Computed values

Calculations on delta-WN (space group P-6m2) (-0.75% biaxial strain parallel to (0001)) with PET-OMAD-S (machine-learned potential) yield an elastic strain energy of 1.792 meV per atom and a mean biaxial stress (tension positive) of -3.841 GPa. Calculations on a freestanding sheet of Sb2S3 (biaxially strained in plane by +1%) with PET-OMat-S (machine-learned potential) yield an elastic strain energy of 1.334 meV per atom and a mean normal membrane stress (tension positive) of 0.785 N/m. With bond-order (force field), we obtain for zinc blende CdSe (ε_[110] = -0.5%, uniaxial) an elastic strain energy of 0.138 meV per atom and a tension-positive uniaxial stress of -0.307 GPa. With PET-OMAD-S (machine-learned potential), we obtain for scandium aluminum nitride (Sc4AlN5) (space group R-3m) (-2.4% biaxial strain parallel to (0001)) an elastic strain energy of 19.72 meV per atom and a mean biaxial stress (tension positive) of -12.87 GPa. With SevenNet-l3i5 (machine-learned potential), we obtain for Ta3WSi2 (space group C2) (+2.4% shear strain between [001] and [010]) an elastic strain energy of 2.572 meV per atom and a shear component of the stress tensor of 2.171 GPa. With CHGNet 0.3.0 (machine-learned potential), we obtain for SiGe (space group Cm) (ε_[010] = -2.4%, uniaxial) an elastic strain energy of 1.725 meV per atom and a tension-positive uniaxial stress of -1.039 GPa. Calculations on cadmium zinc telluride (Cd2ZnTe3) (space group Imm2) (ε_[001] = +0.75%, uniaxial) with bond-order (force field) yield an elastic strain energy of 0.207 meV per atom and a tension-positive uniaxial stress of 0.279 GPa. With PBE+D3(BJ), we obtain for In8Te2Se3S3 (space group P3m1) (ε_[1-100] = +1.6%, uniaxial) an elastic strain energy of 1.216 meV per atom and a tension-positive uniaxial stress of 0.831 GPa. Calculations on ZrGeTe4 (space group Cmc21) (+2.25% shear strain between [100] and [001]) with LDA yield an elastic strain energy of 0.935 meV per atom and a shear component of the stress tensor of 0.469 GPa. Calculations on scandium ruthenium germanide (ScRuGe) (space group P-62m) (-3.6% biaxial strain parallel to (0001)) with r2SCAN yield an elastic strain energy of 35.90 meV per atom and a mean biaxial stress (tension positive) of -9.677 GPa. With PET-OMat-S (machine-learned potential), we obtain for Ag2InGaS4 (space group I-4) (-2.4% uniaxial strain along [001], other dimensions held) an elastic strain energy of 2.837 meV per atom and a tension-positive uniaxial stress of -1.618 GPa. Calculations on Mn3Pt (space group P-4m2) (-2.25% biaxial strain in the (001) plane, other dimensions held) with SevenNet-0 (machine-learned potential) (remark: doubtful) yield an elastic strain energy of 23.06 meV per atom and a mean biaxial stress (tension positive) of -13.84 GPa. Calculations on stannite Cu2HgGeS4 (-1% biaxial strain parallel to (001)) with PBEsol yield an elastic strain energy of 1.128 meV per atom and a mean biaxial stress (tension positive) of -0.854 GPa. With PET-OMat-S (machine-learned potential), we obtain for BaPbSn2O6 (space group Amm2) (-4.5% biaxial strain in the (100) plane, other dimensions held) an elastic strain energy of 65.19 meV per atom and a mean biaxial stress (tension positive) of -18.34 GPa. Calculations on CdHgSeTe (space group Pmm2) (+3.6% [001]/[010] shear strain) with Stillinger-Weber (force field) yield an elastic strain energy of 3.002 meV per atom and a shear component of the stress tensor of 0.816 GPa. Calculations on Ga3P2As (space group P3m1) (ε_biax = +1.6% in the (0001) plane, all other strains zero) with GFN1-xTB (tight binding) yield an elastic strain energy of 5.563 meV per atom and a mean biaxial stress (tension positive) of 2.331 GPa. With GFN1-xTB (tight binding), we obtain for iridium nickel silicide (IrNi3Si4) (space group Cc) (ε_[001] = +1.6%, uniaxial) an elastic strain energy of 1.461 meV per atom and a tension-positive uniaxial stress of 1.780 GPa. Calculations on hafnium zirconium titanium oxide (Hf2ZrTiO8) (space group P-42m) (ε_[110] = -2%, uniaxial) with PBEsol yield an elastic strain energy of 1.306 meV per atom and a tension-positive uniaxial stress of -1.912 GPa. With PBEsol, we obtain for t-ZrO2 (+2.25% [110]/[001] shear strain) an elastic strain energy of 0.563 meV per atom and a shear component of the stress tensor of 0.720 GPa. With PBEsol, we obtain for PdZnPb8 (space group C222) (+2.4% biaxial strain in the (010) plane, other dimensions held) an elastic strain energy of 9.624 meV per atom and a mean biaxial stress (tension positive) of 2.206 GPa. Calculations on hafnium zirconium oxide (Hf3ZrO8) (space group Pmm2) (+0.8% biaxial strain parallel to (100)) with PET-MAD-S 1.6 (machine-learned potential) yield an elastic strain energy of 1.410 meV per atom and a mean biaxial stress (tension positive) of 2.426 GPa. Calculations on O3-NaRhO2 (space group R-3m) (+1.5% biaxial strain in the (0001) plane) with MACE-MPA-0+D3(BJ) (machine-learned potential) yield an elastic strain energy of 4.181 meV per atom and a mean biaxial stress (tension positive) of 4.038 GPa. With MACE-MPA-0 (machine-learned potential), we obtain for tantalum tin sulfide (Ta3SnS6) (space group P63/mcm) (-2.4% biaxial strain parallel to (11-20)) an elastic strain energy of 10.02 meV per atom and a mean biaxial stress (tension positive) of -3.200 GPa. With EAM (force field), we obtain for Ni2Cu3 intermetallic (space group C2/m) (+2% biaxial strain parallel to (001)) an elastic strain energy of 5.567 meV per atom and a mean biaxial stress (tension positive) of 3.615 GPa.